We ran WC on V6C3N2 in C2/m (remark: doubtful: it includes the strain energy of another functional's geometry) and found that its formation energy from the elements is -0.98 eV per atom.
Experimentally, VB2 (P6/mmm) has a density of 5.1 g/cm³ (hexagonal, theoretical density) and a = 2.998, c = 3.056 Å (C32, V-rich). When AlB2-type VB2 in P6/mmm is calculated with r2SCAN, the ρ_calc is 5.181 g/cm^3, the average nearest-neighbor distance is 1.912 Å, the unit-cell parameter a is 2.985 Å, the c lattice constant is 3.014 Å and the average distance between V and its 12 nearest neighbours is 2.289 Å.
When Cs5AgO2Te in P4/mmm, No. 123 is calculated with PBEsol+U, the volume per atom is 37.8 A^3/atom.
We ran r2SCAN+rVV10 on CuMn2InS4 in I-42m, No. 121 (with the lattice vectors of CuMn2InSe4) and found that its calculated Eg is 1.07 eV.
When BaAu in R-3m, No. 166 is calculated with PET-OMat-S (machine-learned potential) (remark: without LO-TO splitting), the maximum zone-center phonon frequency (no LO-TO splitting) is 105 cm^-1.
We ran PET-OMat-S (machine-learned potential) on Ca2FeO3 in Immm, No. 71 and found that its Voigt–Reuss–Hill shear modulus is 55.03 GPa, its E_VRH is 136.4 GPa, its Poisson's ratio νH in the Hill approximation is 0.240, its speed of sound (longitudinal, polycrystalline) is 6.474 km/s, its vt (polycrystal) is 3.788 km/s and its Debye temperature (elastic) is 528.1 K.
When Au2Cu2SnSb in I4mm, No. 107 (+2% biaxial (001) strain at constant perpendicular cell length) is calculated with PBEsol (remark: doubtful), the strain energy is 8.745 meV per atom.
We ran HISS on KAuSe2 in P4/mbm and found that its calculated direct gap Eg,dir is 2.397 eV.
We ran r2SCAN+D3(BJ)-ATM on SrClBr in R-3m, No. 166 (under biaxial strain of -0.5% in the (11-20) plane) and found that its calculated direct gap Eg,dir is 5.423 eV.
We ran PBEsol+SOC on FePtNi in I4mm, No. 107 (under biaxial strain of +2.4% in the (110) plane) and found that its net magnetization is 1.25 Bohr magnetons per atom.
When La3YO in Pm-3m (at 2 GPa) is calculated with SCAN+rVV10, the volume per atom is 26.6 A^3/atom.
We ran r2SCAN on CaFeOS in P21, No. 4 (remark: doubtful: differences from other cells or methods may come from unequal k-meshes, smearings or other settings) and found that its largest local spin magnetic moment μ_spin is 3.162 μ_B.